Simulation summary

compound  symmetry  system  functional  result
TaS₂ (tantalum disulfide)  -  Br substitutional on S (Br_{S}) in a sheet, on 1 of 24 sublattice sites  optPBE-vdW  N(E) within ~0.4 eV of E_F 0.350 states/eV per atom
BaTi₂AlO₆  #8  neutral interstitial H (Hᵢ), 30-atom host supercell  DFT (PBEsol)  N(E) within ~0.4 eV of E_F 0.315 states/eV per atom; spin polarization around the Fermi energy 48.80 %; total spin magnetic moment of the cell 1.996 μB; largest local spin magnetic moment μ_spin 0.303 μB